{"compound": "trigonal Mg7In2Ga", "space_group": "P3m1", "system": "neutral V_In center (8-fold site), 40-atom supercell, elemental reference states", "method": "HSE06 hybrid DFT", "remark": "doubtful: it includes the strain energy of another functional's geometry", "formation energy E_f [eV]": 1.1}
{"compound": "trigonal Ta3Nb5C4", "space_group": "P3m1", "system": "W_Ta center (site 1 of 3), site fraction 1/12", "method": "r2SCAN meta-GGA", "ΔE_sub [eV]": 1.0}